Calculated properties

Crystal	System	Functional	Remark	Result
gaseous Ga(NH2)(NHtBu)2	name: amidobis(tert-butylamido)gallium	binary-encounter-Bethe (BEB) theory on G0W0 levels//ωB97X-D3(BJ)	not checked against measurements	k<sub>iz</sub> (Maxwellian, T<sub>e</sub> = 2 eV) 9.6e-16 m³/s; k<sub>iz</sub> (Maxwellian, T<sub>e</sub> = 3 eV) 7.2e-15 m³/s; k<sub>iz</sub> (Maxwellian, T<sub>e</sub> = 5 eV) 4.6e-14 m³/s; k<sub>iz</sub> (Maxwellian, T<sub>e</sub> = 10 eV) 2.4e-13 m³/s
gaseous OsI4	name: osmium tetraiodide	binary-encounter-Bethe (BEB) theory on G0W0 levels//ωB97X-D3(BJ)	not checked against measurements	k<sub>iz</sub> (Maxwellian, T<sub>e</sub> = 2 eV) 2e-15 m³/s; k<sub>iz</sub> (Maxwellian, T<sub>e</sub> = 3 eV) 1.3e-14 m³/s; k<sub>iz</sub> (Maxwellian, T<sub>e</sub> = 5 eV) 6.6e-14 m³/s; k<sub>iz</sub> (Maxwellian, T<sub>e</sub> = 10 eV) 2.7e-13 m³/s
gaseous VOBr3	name: tribromooxovanadium	binary-encounter-Bethe (BEB) theory on G0W0 levels//ωB97X-D3(BJ)	not checked against measurements	k<sub>iz</sub> (Maxwellian, T<sub>e</sub> = 2 eV) 4e-16 m³/s; k<sub>iz</sub> (Maxwellian, T<sub>e</sub> = 3 eV) 3.7e-15 m³/s; k<sub>iz</sub> (Maxwellian, T<sub>e</sub> = 5 eV) 2.5e-14 m³/s; k<sub>iz</sub> (Maxwellian, T<sub>e</sub> = 10 eV) 1.3e-13 m³/s
gaseous RhCp(vtms)(CO)	name: carbonyl(cyclopentadienyl)(vinyltrimethylsilane)rhodium	binary-encounter-Bethe (BEB) theory on Hartree-Fock orbitals with an ωB97M-V threshold	not checked against measurements	k<sub>iz</sub> (Maxwellian, T<sub>e</sub> = 2 eV) 1.1e-15 m³/s; k<sub>iz</sub> (Maxwellian, T<sub>e</sub> = 3 eV) 7.6e-15 m³/s; k<sub>iz</sub> (Maxwellian, T<sub>e</sub> = 5 eV) 4.5e-14 m³/s; k<sub>iz</sub> (Maxwellian, T<sub>e</sub> = 10 eV) 2.3e-13 m³/s
gaseous TeHCl	name: chlorohydridotellurium	binary-encounter-Bethe (BEB) theory on G0W0 levels//ωB97X-D3(BJ)	not checked against measurements	k<sub>iz</sub> (Maxwellian, T<sub>e</sub> = 2 eV) 5e-16 m³/s; k<sub>iz</sub> (Maxwellian, T<sub>e</sub> = 3 eV) 3.4e-15 m³/s; k<sub>iz</sub> (Maxwellian, T<sub>e</sub> = 5 eV) 1.8e-14 m³/s; k<sub>iz</sub> (Maxwellian, T<sub>e</sub> = 10 eV) 8.1e-14 m³/s
gaseous Ga(NHMe)	name: (methylamido)gallium	binary-encounter-Bethe (BEB) theory on Hartree-Fock orbitals with an ωB97M-V threshold	not checked against measurements	k<sub>iz</sub> (Maxwellian, T<sub>e</sub> = 2 eV) 6.3e-16 m³/s; k<sub>iz</sub> (Maxwellian, T<sub>e</sub> = 3 eV) 3.6e-15 m³/s; k<sub>iz</sub> (Maxwellian, T<sub>e</sub> = 5 eV) 1.8e-14 m³/s
gaseous Mn(MeCp)(CO)3	name: tricarbonyl(methylcyclopentadienyl)manganese	binary-encounter-Bethe (BEB) theory on Hartree-Fock orbitals with an ωB97M-V threshold	not checked against measurements; its ionization threshold is unsure	k<sub>iz</sub> (Maxwellian, T<sub>e</sub> = 2 eV) 8.1e-16 m³/s
gaseous Y(OH)(OEt)2	name: diethoxo(hydroxo)yttrium	binary-encounter-Bethe (BEB) theory on Hartree-Fock orbitals with an ωB97M-V threshold	not checked against measurements	k<sub>iz</sub> (Maxwellian, T<sub>e</sub> = 2 eV) 4.3e-16 m³/s; k<sub>iz</sub> (Maxwellian, T<sub>e</sub> = 3 eV) 3.5e-15 m³/s; k<sub>iz</sub> (Maxwellian, T<sub>e</sub> = 5 eV) 2.4e-14 m³/s; k<sub>iz</sub> (Maxwellian, T<sub>e</sub> = 10 eV) 1.3e-13 m³/s